Calculated properties

Compound; Symmetry; System; Theory; Remark; Result
low-density amorphous structure of InGaZnO₄ at 5.24 grams per cubic centimetre; -; "O atom (bonded to 1 In, 1 Ga and 2 Zn; 2.87 Å from the defect) at an O vacancy (charge +2; the missing O was bonded to 1 In, 1 Ga and 2 Zn; nearest metals In at 2.3 Å, Zn at 2.4 Å, Zn at 2.5 Å, Ga at 2.8 Å and Zn at 3.4 Å)"; r²SCAN; "not checked against measurements; a learned potential made the glass; without the cell's charged background, about 0.2 eV higher per unit of positive charge; with the core hole its sign may differ"; "initial-state O 1s binding-energy shift (relative to its element's mean in the defect-free film) 0.43 eV; initial-state O 1s binding-energy shift (relative to the same atom without the defect) 0.38 eV"
diamond cubic Si; Fd-3m; interstitial Au, net spin 1 μB at charge 0 and 0 μB at charge -1, in a metastable form at charge -1; HISS; "one charge is never the lowest (negative U); such values missed their lab check"; emission width at 0 K (hole capture at charge -1) 0.04 eV
bare ruthenium(0001); -; reaction MoOF4 → MoF4* + O*, 1.01 nm² cell, gas at 10 Pa; transition-state theory on rev-vdW-DF2//r²SCAN+rVV10; "this method missed its lab check on sticking probabilities; a lower path may exist; a structure isn't fully relaxed; an unconfirmed saddle; its electronic state is in doubt; the adsorbed molecule has a nearly broken bond; the product can fall back, so it assumes a further step that takes 1 s; with estimated vibrations"; "log10 of the net rate per site in s⁻¹, ignoring competing reactions (150 °C) -1.8; log10 of the net rate per site in s⁻¹, ignoring competing reactions (250 °C) -1.3; log10 of the net rate per site in s⁻¹, ignoring competing reactions (350 °C) -1.1; log10 of the net rate per site in s⁻¹, ignoring competing reactions (450 °C) -2.1"
polar orthorhombic (Pca21) ZrO₂ with Ce on 6.25% of the cation sites; -; clamped to the polar phase's (001) plane at -3% biaxial strain, in its own lowest orientation, one quasi-random Zr30Ce2O64 cell; r²SCAN+rVV10; -; "effective coordination number of Ce 6.6; mean bond length of Ce 2.253 Å; effective coordination number of Zr 6.7; mean bond length of Zr 2.140 Å; effective coordination number of O 3.4; mean bond length of O 2.143 Å"
Hf-doped wurtzite Al₀.₇₅Sc₀.₂₅N with Hf on 6.25% of cation sites and charge-compensating vacancies on 2.08% of cation sites; -; (0001) film at -2% biaxial strain, one quasi-random Al32Sc12Hf3N48 cell; r²SCAN; not checked against measurements; longitudinal sound speed along c at open circuit 8.45 km/s
aqueous oxidation of the Si-Si bond of SiH2(OH)-Si(SiH3)(GeH3)2 (a cluster model of SiGe) by peracetic acid; -; 3 further explicit waters, etchant at 1 mol/L, multistep oxidation; ωB97M-V/SMD//B3LYP-D4; "this method missed its lab check; the change with temperature is unreliable"; "Gibbs energy barrier at 80 °C (largest rise from the reactants or any minimum reached first) 91.5 kJ/mol; log10 of the Eyring rate per bond in s⁻¹ (80 °C, 1 mol/L of etchant) -0.7"
Na adatom on porous free-standing graphene lacking one six-atom ring, the 6 dangling-bond edge atoms each capped by one H; -; where it lands; r²SCAN+rVV10; -; "Bader charge of Na 0.91 e; Hirshfeld moment of Na 0.00 μB; net spin moment 0 μB; shortest Na-C distance 2.54 Å"
Zr–Re pair (neutral atoms, isolated); -; lowest electronic state found, relative to the separate atoms; scalar-relativistic Hartree-Fock; "not checked against measurements; lacks spin-orbit coupling, which matters here"; "interaction energy (1.1 Å apart) 137.8 eV; interaction energy (1.2 Å apart) 84.63 eV; interaction energy (1.3 Å apart) 51.84 eV; interaction energy (1.4 Å apart) 31.57 eV; interaction energy (1.5 Å apart) 19.23 eV; interaction energy (1.6 Å apart) 12.02 eV"
zirconium ruthenium phosphide (ZrRuP); Pnma; r2SCAN structure, axes b < a < c; r²SCAN with spin–orbit coupling; -; "ballistic conductance per area (across the (001) plane) 0.453 ×10¹⁵ S/m²; ballistic conductance per area (across the (100) plane) 0.383 ×10¹⁵ S/m²; ballistic conductance per area (across the (010) plane) 0.426 ×10¹⁵ S/m²; ballistic conductance per area (across the (110) plane) 0.390 ×10¹⁵ S/m²; ballistic conductance per area (across the (101) plane) 0.438 ×10¹⁵ S/m²; ballistic conductance per area (across the (011) plane) 0.446 ×10¹⁵ S/m²"
Al(NEt2)3 adsorbed on α-cristobalite SiO2(101) with 4.9 single silanols per nm²; -; coverage 0.61 per nm², intact; r²SCAN+rVV10; "this method missed its lab check; counts from the monomer, though the vapour can be largely dimers; at best metastable, as a reacted form is lower in r2SCAN+rVV10"; adsorption energy (negative if bound) -1.56 eV
Mo(110) with one threefold-site O atom per two top-layer Mo atoms (2×1 periodicity); -; "O atom (in C2F3O2; bonded to C) of reacted CF3COOH (split into C2F3O2 (on Mo) and H (on Mo)), coverage 0.89 per nm²"; RPBE ΔSCF on r²SCAN+rVV10 geometries; "its lab check passed, but had no case like this; other products may be lower"; core-level O 1s binding energy (from the Fermi level, calibrated to one measured line) 531.26 eV
aqueous [HfCl5(H2O)]⁻; -; octahedral, singlet; ωB97M-V/SMD//B3LYP-D4 with 12 explicit outer waters; -; total intrinsic atomic orbital charge on the outer waters 0.06 e
gaseous Co(allyl)(CO)⁺; -; doublet, cation of: (allyl)(carbonyl)cobalt; ωB97X-D3(BJ); -; "Hirshfeld charge on the Co atom 0.43 e; Hirshfeld charge on the allyl ligand 0.37 e; Hirshfeld charge on the carbonyl ligand 0.20 e; Hirshfeld spin population on the Co atom 1.40; Hirshfeld spin population on the allyl ligand -0.38; Hirshfeld spin population on the carbonyl ligand -0.02"
the Σ11 (110) twist grain boundary in bcc W; -; -; PBEsol with spin–orbit coupling + Landauer transport; the same calculation in r2SCAN missed its lab check; "specific resistance 2.07 fΩ m²; mean electron reflection probability 60.9 %; Landauer conductance per area 0.2935 ×10¹⁵ S/m²"
gaseous MoFCl5⁻; -; doublet, anion of: pentachlorofluoromolybdenum; ωB97X-D3(BJ); -; "lowest Hirshfeld spin population on one Cl atom -0.01; highest Hirshfeld spin population on one Cl atom 0.06"
substitutional Mo at a top-layer Sc site of the Sc-terminated ScSi(010) surface; -; axes c < a < b; BEEF-vdW on rescaled rev-vdW-DF2 geometries; "the same calculation in rev-vdW-DF2 missed its lab check on pure metals; reference state: run without spin, though it may be magnetic"; segregation energy (from the like site 4.8 Å deep, negative if this site is favored) 0.36 eV
amorphous HfO2 with 6.7 F per nm²; -; reaction HfCl3* + F* → Hf vacancy + HfFCl3(g) at a top Hf atom (originally bonded to 5 F and 1 O), 1.19 nm² cell; ωB97M-V//r²SCAN+rVV10; "not checked against measurements; a state may be metastable; one patch of a glass that a learned potential made; the surface is metastable, as it has a lower form"; desorption energy of the etch product 4.43 eV
gallium(III) nitride (GaN); -; nitrogen-site phosphorus next to the nitrogen self-interstitial, in its lowest form at each charge; r²SCAN; not checked against measurements; "lowest principal value of the elastic dipole (positive if it expands the crystal) (charge 0) 22.6 eV; middle principal value of the elastic dipole (positive if it expands the crystal) (charge 0) 25.7 eV; highest principal value of the elastic dipole (positive if it expands the crystal) (charge 0) 32.5 eV"
gas-phase reaction ZnH(vinyl) → Zn + C2H4; -; -; CCSD(T)//PBE0-D3(BJ); not checked against measurements; reaction enthalpy at 298 K -21.8 kJ/mol
one Cu atom on suspended single-layer 1H-WS₂ with two adjacent S2 double vacancies, each an empty column; -; where it lands, in a periodic sheet of 77 atoms; r²SCAN+rVV10; -; "highest filled level relative to the vacuum (on the atom's side) -5.26 eV; lowest empty level relative to the vacuum (on the atom's side) -4.85 eV"
splitting of surface-bound SiH₄ into surface-bound SiH₃ and H on the Co/Si-terminated (100) face of CoSi already carrying 20.5 adsorbed cobalt atoms per square nanometer; -; 1.17 nm² cell; r²SCAN+rVV10//rev-vdW-DF2; "the same calculation in rev-vdW-DF2 missed its lab check on clean surfaces' barriers; the energy of spin polarization is rev-vdW-DF2's; the barrier may be too low, as DFT didn't follow the whole path; the slab's lower magnetic state isn't used"; energy of the transition state relative to the gas-phase reactant -2.14 eV
S-substituted anatase TiO₂ (1 S on O sites per 8 formula units); -; stress-free, space group Cm, the ideal anatase cell's axes a ≤ b; DFT-LDA; "the same calculation in PBEsol on the r2SCAN+rVV10 structure missed its lab check; functionals give different space groups"; "optical permittivity along a 7.01; optical permittivity along b 7.82; optical permittivity along c 6.85"
reaction COCl₂(g) → CCl₂(g) + O(g); -; -; CCSD(T)//ωB97X-D3(BJ); not checked against measurements; bond dissociation energy at 0 K 7.09 eV
gas-phase ion-pair formation e⁻ + SnMe2Br → SnMe2⁺ + Br⁻ + e⁻; -; -; CCSD(T)//ωB97X-D3(BJ); not checked against measurements; thermochemical threshold energy at 0 K 6.89 eV